First-principles data

formula, space group, method, result
orthorhombic Al5GaY6, Cmmm, r²SCAN, d_NN(Y–Al) 3.09 Å; d_NN(Y–Ga) 3.09 Å
tetragonal InPtRh2, I-4m2, r²SCAN, d_NN(Rh–In) 2.79 Å; d_NN(Rh–Pt) 2.79 Å; shortest Rh–Rh bond length 2.79 Å
NiZn2Al, P63/mmc, r²SCAN, d_NN(Ni–Al) 2.35 Å; d_NN(Ni–Zn) 2.47 Å
trigonal HoSrRbBr6, P-31c, r2SCAN+rVV10, d_NN(Ho–Br) 2.78 Å; d_NN(Sr–Br) 3.03 Å; d_NN(Rb–Br) 3.38 Å
Na3La2TmTe6, C2/m, r2SCAN+rVV10, d_NN(Tm–Te) 3.07 Å; d_NN(Na–Te) 3.20 Å; d_NN(La–Te) 3.21 Å
tetragonal Co9TbSi4, I4/mcm, r²SCAN, shortest Co–Co bond length 2.25 Å; d_NN(Co–Si) 2.28 Å; d_NN(Tb–Co) 3.11 Å
tetragonal Ga5CuCo4, P4/mmm, r²SCAN, d_NN(Co–Ga) 2.47 Å; d_NN(Cu–Ga) 2.58 Å
orthorhombic CuPd4W, Pmmm, r²SCAN, shortest Pd–Pd bond length 2.67 Å; d_NN(Pd–Cu) 2.68 Å; d_NN(W–Pd) 2.69 Å
rhombohedral Ni2Co15Y2, R-3m, r²SCAN, shortest Co–Co bond length 2.36 Å; shortest Ni–Ni bond length 2.38 Å; d_NN(Y–Ni) 2.88 Å
hexagonal Zr5Ge3N, P63/mcm, r²SCAN, d_NN(Zr–N) 2.33 Å; d_NN(Zr–Ge) 2.81 Å
monoclinic Na2AsBr5, C2, r2SCAN+rVV10, d_NN(As–Br) 2.42 Å; d_NN(Na–Br) 2.85 Å
monoclinic Sn2Au5Sb2, C2/m, r2SCAN+rVV10, d_NN(Au–Sn) 2.76 Å; d_NN(Au–Sb) 2.77 Å; shortest Au–Au bond length 2.86 Å